DFT results

r2SCAN+rVV10 run on a free-standing (101) film of 8 cation layers cut from polar orthorhombic (Pca21) HfO2, polar axis c, at +1.5% biaxial strain, with 1 × (OH⁻ added on the positive face and H⁺ added on the negative face) per 37 Å² cell (remark: not checked against measurements; the bare film is only metastable; sensitive to the arrangement of H) finished: change in ionisation energy from the bare film (from the bulk band edge, mean of both faces) = 0.21 eV